Computed values

Within HSE, Cu3Al5 (Pmm2, No. 25) is found to have a density of states within about 0.2 eV of the Fermi energy of 0.267 states/eV per atom.
YNi3Zn2 (P6/mmm, No. 191) (lattice parameters set to YNi3Cu2 values) was studied in r2SCAN+rVV10, where its density of states within about 0.2 eV of the Fermi energy equals 0.509 states/eV per atom and its max. atomic spin moment m_s equals 0.000 μ_B.
Within HSE, Sc3Co2Ga (P4/mmm, No. 123) (under uniaxial strain of -1.2% in the [001] direction) is found to have a density of states within about 0.2 eV of the Fermi energy of 0.336 states/eV per atom, a spin polarization P close to the Fermi level of 30.45 %, a max. atomic spin moment m_s of 1.654 μ_B, a total energy per atom referenced to zero strain of 1.174 meV/atom and a uniaxial stress (tension positive) of -1.671 GPa.
Within mBEEF, Pd7Au (Fm-3m, No. 225) is found to have a density of states within about 0.2 eV of the Fermi energy of 1.606 states/eV per atom.
β-elemental tin (under uniaxial strain of +3% in the [110] direction) was studied in r²SCAN, where its density of states within about 0.2 eV of the Fermi energy equals 0.456 states/eV per atom, its mean Fermi speed equals 13.27 10⁵ m/s, its intraband plasma frequency ω_p (isotropic average) equals 9.027 eV, its ⟨ρλ⟩ (orientational average) equals 8.735 10⁻¹⁶ Ω m², its total energy per atom referenced to zero strain equals 4.585 meV/atom and its uniaxial stress (tension positive) equals 1.778 GPa.
Within r²SCAN, SrZn4Si3 (P4/mmm) is found to have a density of states within about 0.2 eV of the Fermi energy of 0.213 states/eV per atom.
Within DFT-LDA, SrAuIn2Ge (I4mm, No. 107) (under uniaxial strain of +1% in the [110] direction) is found to have a density of states within about 0.2 eV of the Fermi energy of 0.252 states/eV per atom, a total energy per atom referenced to zero strain of 0.610 meV/atom and a uniaxial stress (tension positive) of 0.792 GPa.
ZrMo2SiC4 (P3m1, No. 156) (+0.5% biaxial strain parallel to (10-10)) was studied in GGA-PBEsol, where its density of states within about 0.2 eV of the Fermi energy equals 0.336 states/eV per atom, its total energy per atom referenced to zero strain equals 0.501 meV/atom and its average in-plane normal stress (+ tensile, − compressive) equals 1.379 GPa.
Within r2SCAN+D3(BJ), Hf3S2Se2Te2 (P3m1, No. 156) (-2.25% biaxial strain parallel to (0001)) is found to have a density of states within about 0.2 eV of the Fermi energy of 0.207 states/eV per atom, a total energy per atom referenced to zero strain of 11.16 meV/atom and an average in-plane normal stress (+ tensile, − compressive) of -3.016 GPa.
Sc2RuIn (P4/mmm, No. 123) (at 3 gigapascals) was studied in WC, where its density of states within about 0.2 eV of the Fermi energy equals 0.356 states/eV per atom and its mean Fermi speed equals 5.455 10⁵ m/s.
SrAl (Pm-3m, No. 221) was studied in r²SCAN (remark: doubtful), where its density of states within about 0.2 eV of the Fermi energy equals 0.567 states/eV per atom and its mean Fermi speed equals 7.360 10⁵ m/s.
MoRhCu2 (P4/mmm, No. 123) (lattice parameters set to TiRhCu2 values) was studied in GGA-PBEsol, where its density of states within about 0.2 eV of the Fermi energy equals 1.185 states/eV per atom, its mean Fermi speed equals 2.991 10⁵ m/s, its intraband plasma frequency ω_p (isotropic average) equals 5.584 eV, its unscreened plasma energy in the basal plane equals 6.150 eV, its Drude ħω_p (c-axis component) equals 4.231 eV and its ⟨ρλ⟩ (orientational average) equals 6.181 10⁻¹⁶ Ω m².